DFT results

We ran rVV10 on NbSn2S6 (space group P-3m1) and found that its unit-cell edge length a is 3.636 Å and its c-axis length is 17.56 Å. When an arsenic dopant on a sulfur site (AsS) (site 1 of 2) in Cd$_{3}$SSe$_{2}$ (space group Cm) (1-in-6 replacement) is calculated with r²SCAN, the M$_{tot}$ per cell is 1 Bohr magnetons and the largest local spin magnetic moment μ$_{spin}$ is 0.299 Bohr magnetons. We ran GGA-PBEsol on the CSi$_{3}$ (11-20) surface (space group R3m) (3.4 Å thin film) and found that its surface energy is 0.98 J/m^2. We ran GGA-PBE on the Pd$_{2}$In$_{3}$ (0001) surface (space group P-3m1) (11.3 Å thin film) and found that its surface energy is 0.85 J/m^2. When Nb$_{2}$GeSe (space group Imm2) is calculated with PET-MAD-S 1.6 (machine-learned potential), the formation energy is -0.61 eV per atom. We ran LDA on an antimony dopant on a sulfur site (SbS) (site 3 of 3) in ordered MoS$_{0.75}$Se$_{1.25}$ (space group P3m1) (1-in-9 replacement) (remark: doubtful: it includes the strain energy of another functional's geometry) and found that its energy of substitution is 2.29 eV. We ran GGA-PBE on the neutral hydrogen interstitial (H$_{i}$) in Ag$_{2}$CuAl$_{3}$ (space group P3m1) (24-atom host supercell) and found that its maximum host-atom displacement is 0.045 Å. When a two-dimensional crystal of CaH$_{2}$O$_{2}$ is calculated with HSE06@PBE, the E$_{vac}$ − E$_{CBM}$ is 0.99 eV. We ran HSE06@PBE on a neutral O interstitial in Bi2O2Se (space group I4/mmm) (25-atom cell) and found that its computed largest E$_{g}$ near the Fermi energy is 1.079 eV and its computed E$_{LUMO}$ − E$_{HOMO}$ is 1.079 eV. In experiments on TiO2 (P42/mnm), the formation enthalpy is -945 kJ/mol (rutile, 298.15 K). We ran GGA-PBEsol on rutile TiO$_{2}$ (space group P4$_{2}$/mnm) and found that its formation energy is -3.09 eV per atom. When a neutral indium-on-scandium antisite (InSc) in ordered Sc$_{0.5}$In$_{0.25}$Al$_{0.25}$N (space group Pmmm) (32-atom host supercell) is calculated with GGA-PBE, the average outward displacement of the defect's nearest neighbors is 0.046 Å and the maximum host-atom displacement is 0.176 Å. When a neutral N-on-C antisite in Zr2CN (space group P4/mmm) (32-atom cell) is calculated with r²SCAN, the density of states N(E) averaged over approximately E$_{F}$ ± 0.4 eV is 0.252 states/eV per atom. When a two-dimensional crystal of ordered W$_{0.5}$Mo$_{0.5}$S$_{0.5}$Te$_{1.5}$ (space group Cm) (3-layer stack) is calculated with PET-OMat-S+D3(BJ) (machine-learned potential), the cleaving energy is 0.59 J/m^2. When HfSnS$_{2}$Se$_{2}$ (space group P2/m) is calculated with r2SCAN+rVV10, the arithmetic mean of the Voigt and Reuss shear moduli is 19.95 GPa, the Young's modulus (Voigt–Reuss–Hill average) is 50.01 GPa and the Poisson's ratio (Hill) is 0.253. When the neutral boron interstitial (B$_{i}$) in TiSi (space group Cmmm) (32-atom host supercell) is calculated with GGA-PBEsol, the density of states N(E) averaged over approximately E$_{F}$ ± 0.4 eV is 0.588 states/eV per atom. When Al$_{2}$CoNi (space group P4/mmm) is calculated with GGA-PBEsol, the unit-cell edge length a is 2.826 Å, the c-axis length is 5.761 Å, the density ρ is 6.193 g/cm³, the nearest-neighbor distance averaged over all atoms is 2.457 Å and the average distance from Al to its 14 nearest neighbors is 2.626 Å. When ordered Al$_{0.75}$In$_{0.25}$P$_{0.5}$As$_{0.25}$Sb$_{0.25}$ (space group Pmm2) is calculated with GGA-PBE, the arithmetic mean of the Voigt and Reuss shear moduli is 35.56 GPa, the Young's modulus (Voigt–Reuss–Hill average) is 89.86 GPa, the max. Γ phonon freq. (computed cell) is 388.4 cm⁻¹, the ΔE$_{mix}$ vs. Pmm2 In$_{4}$P$_{2}$AsSb and Pmm2 Al$_{4}$P$_{2}$AsSb is 7.574 meV atom⁻¹, the Poisson's ratio (Hill) is 0.264 and the empirically predicted hardness H$_{V}$ is 5.369 GPa. We ran rigid-ion Morse (force field) on the (100) surface of Mg5ZnO6 (space group C2/m) (6.3 Å film) and found that its surface energy is 1.10 J/m^2. We ran PW91 on a sheet of CdPTe3 (space group R-3) (1 layer) and found that its computed bandgap energy is 0.72 eV. We ran GGA-PBE on the ordered Mg$_{0.5}$Zn$_{0.5}$O (11-20) surface (space group R3m) (8.2 Å thin film) and found that its surface energy is 1.10 J/m^2. When NiFe (space group C2) is calculated with GGA-PBEsol, the unit-cell edge length a is 4.301 Å, the lattice constant b is 7.499 Å, the c-axis length is 4.296 Å and the β (conventional cell) is 110.4 °. We ran MACE-MPA-0 (machine-learned potential) on GaScAl2O6 (space group P21/c) and found that its max. Γ phonon freq. (computed cell) is 746.5 cm⁻¹. We ran r2SCAN+D3(BJ) on a neutral missing mercury atom (VHg) in Ba$_{2}$CuHgS$_{4}$ (space group P4/mmm) (32-atom host supercell) (remark: doubtful) and found that its density of states N(E) averaged over approximately E$_{F}$ ± 0.4 eV is 0.304 states/eV per atom. When a two-dimensional crystal of ordered Zr$_{0.5}$Ti$_{0.5}$NCl (space group P2/m) (2-layer stack) is calculated with LDA+U, the ionization potential (IP) is 6.86 eV.